Simulation summary

1. monoclinic C15H22O (space group P2_1): r2SCAN+rVV10 DOS effective mass m_d* of the conduction band 16 mₑ, effective density of states for electrons at T = 300 K 1.7e+21 per cm³, gap to the next-higher conduction band 0.00 eV, hole effective mass m_h* 20 mₑ, hole DOS mass m_dh 12 mₑ, valence band effective density of states N_v at 300 K 1e+21 per cm³
2. tetragonal Fe2RuGa (space group P4/mmm): DFT-r2SCAN number of electrons in occupied 3d states per Fe atom 6.6, centroid of the occupied Fe 3d PDOS (E_F = 0) -2.90 eV, number of electrons in occupied 4d states per Ru atom 7.5, centroid of the occupied Ru 4d PDOS (E_F = 0) -2.60 eV, number of electrons in occupied 4s states per Ga atom 1.2, centroid of the occupied Ga 4s PDOS (E_F = 0) -7.63 eV
3. cubic Y4RuIn (space group F-43m): DFT-r2SCAN reflectance at 450 nm 55 %, reflectance at 550 nm 54 %, reflectance at 633 nm 49 %, reflectance at 650 nm 49 %
4. Mg3NiRh2Sn3 (space group P-62m): DFT-r2SCAN bulk elastic modulus 104 GPa